| Formula | Space group | Functional | Result |
|---|---|---|---|
| ZrF$_{4}$ | I4$_{1}$/amd, tetragonal | r2SCAN | effective mass of holes in the a–b plane 7.8 m₀; effective hole mass along the crystallographic c axis 1.2 m₀ |
| Sc$_{2}$CoNiGa | Imm2, orthorhombic | r2SCAN | incompressibility K 113 GPa |
| YVO$_{3}$ | Imma, orthorhombic | r2SCAN+U | electron effective mass m* 4.30 m₀ |
| PtInGa | P$\bar{6}$2m, hexagonal | r2SCAN | density of states at the Fermi level with spin-orbit coupling 0.40 per eV per atom |
| C$_{14}$H$_{14}$Cl$_{2}$CoN$_{4}$ | P2$_{1}$, monoclinic | r2SCAN+rVV10 | ΔE$_{hull}$ 234 meV per atom; energy of cohesion 4.88 eV/atom; ρ 1.70 g/cm^3 |
| Ce$_{3}$Y$_{2}$ThS$_{6}$ | C2/m, monoclinic | r2SCAN | Y-site V$_{zz}$ -0.65 ×10²¹ V/m²; electric field gradient asymmetry η at the yttrium nucleus 0.60; Th-site V$_{zz}$ 5.65 ×10²¹ V/m²; electric field gradient asymmetry η at the thorium nucleus 0.55; abs(C$_{Q}$) for Th 425 MHz; Th NQR frequency ν$_{NQR}$ (highest line) 121 MHz |
| Ba$_{8}$Sb$_{5}$H | I$\bar{4}$, tetragonal | r2SCAN+rVV10 | H-site V$_{zz}$ -0.029 ×10²¹ V/m²; electric field gradient asymmetry η at the hydrogen nucleus 0.00; abs(C$_{Q}$) for H 0.0020 MHz; H NQR frequency ν$_{NQR}$ (highest line) 0.0015 MHz |
| Cs$_{2}$ZnSiS$_{4}$ | Fddd, orthorhombic | r2SCAN+rVV10 shifted to the HSE06 gap | long-wavelength refractive index 1.96; high-frequency dielectric constant ε$_{∞}$ 3.82; n at 589 nm 2.01; double refraction at long wavelengths 0.099; birefringence Δn at 589 nm 0.110; Abbe number (ν$_{d}$) 27 |